| formula | symmetry | system | method | Bader charge of Hf (one atom 0.0 Å from the defect's centre) [e] | Bader charge of O (mean over 4 atoms 2.1 Å from the defect's centre) [e] | Bader charge of O (one atom 2.2 Å from the defect's centre) [e] | Bader charge of O (one atom 2.4 Å from the defect's centre) [e] | Bader charge of O (one atom 2.5 Å from the defect's centre) [e] | Bader charge of Hf (one atom 2.5 Å from the defect's centre) [e] |
|---|---|---|---|---|---|---|---|---|---|
| monoclinic HfO2 | P21/c | interstitial Hf, charge +2 | r2SCAN | 1.95 | -1.32 | -1.36 | -1.37 | -1.36 | 2.34 |